DFT results

With HSE06 on r²SCAN+rVV10 geometries, we obtain for ZB AlN containing 8.33% magnesium and 8.33% zirconium (cation basis) (zero pressure, one Al40Mg4Zr4N48 SQS) (remark: this method missed its lab check) a computed VBM–CBM gap (counting any defect levels) of 3.27 eV.
Calculations on HfO2:Y,Gd (P21/c monoclinic), Y on 6.25% and Gd on 6.25% of cation sites, compensating vacancies on 3.12% of O sites (zero pressure, one Hf28Y2Gd2O62 SQS) with r²SCAN (remark: not checked against measurements; 4f levels left out) yield a computed VBM–CBM gap (counting any defect levels) of 4.24 eV.